DFT results

r2SCAN predicts that InVCo2 (P4/mmm) has a ρλ along the worst axis of 117 ×10⁻¹⁶ Ω m² and a transport spin polarization P_t of 6 %.
r2SCAN predicts that Nb2TaGe6 (C222) has a ρλ along the worst axis of 18.8 ×10⁻¹⁶ Ω m².
r2SCAN predicts that Al8IrLa2 (P4/mmm) has a ρλ along the worst axis of 35.6 ×10⁻¹⁶ Ω m².
r2SCAN gives Mn4Co5Zn (P4/mmm) a ρλ along the worst axis of 220 ×10⁻¹⁶ Ω m².
r2SCAN predicts that Pt2ErSi2 (P4/nmm) has a ρλ along the worst axis of 19.2 ×10⁻¹⁶ Ω m².
r2SCAN predicts that Zr3Co (Pnma) has a ρλ along the worst axis of 22.2 ×10⁻¹⁶ Ω m².
r2SCAN gives Mo7W5 (C2/m) a ρλ along the worst axis of 8.54 ×10⁻¹⁶ Ω m².
r2SCAN predicts that Mn3Sc2Si5 (Ibam) has a ρλ along the worst axis of 110 ×10⁻¹⁶ Ω m² and a transport spin polarization P_t of -19 %.
r2SCAN predicts that Nb12IrSn3 (Pmmm) has a ρλ along the worst axis of 25.5 ×10⁻¹⁶ Ω m².
r2SCAN gives Pt2Ni6Fe (C2/m) a ρλ along the worst axis of 11.8 ×10⁻¹⁶ Ω m² and a transport spin polarization P_t of 60 %.
r2SCAN gives MgLa8 (I4/mmm) a ρλ along the worst axis of 19.6 ×10⁻¹⁶ Ω m².
r2SCAN predicts that FeLaC (C2/m) has a ρλ along the worst axis of 58.5 ×10⁻¹⁶ Ω m².